First-principles data

When a two-layer MoSSe stack with atomic planes Se, Mo, S, S, Mo, Se from bottom to top, under interlayer sliding from AbA BcB into AbA CaC stacking (under 1 GPa of vertical compressive stress, atomic planes lettered upward, capitals mark anions) is calculated with rev-vdW-DF2 (remark: not checked against measurements; sensitive to the choice of valence shells), the interlayer slip barrier is 24.11 meV per unit cell, the sliding energy barrier per unit area is 2.672 meV/Å² and the critical shear stress for interlayer sliding is 724 MPa.

We ran rev-vdW-DF2 on a bilayer of α-In2Se3-type In2Te3 (fourfold side down) sliding from AbBcA BaAcB to AbBcA CbBaC stacking (stacking listed bottom to top, anions in uppercase) (remark: not checked against measurements; rough, as the gap is nearly or fully closed; a layer's own planes slip at some shifts, so it may keep its form only by symmetry; sensitive to the choice of valence shells; a change to the β form may be easier than sliding) and found that its sliding barrier (out of AbBcA CbBaC stacking) is 30.77 meV per unit cell, its sliding barrier per area (out of AbBcA CbBaC stacking) is 1.880 meV/Å² and its sliding barrier (out of AbBcA BaAcB stacking) is 26.32 meV per unit cell.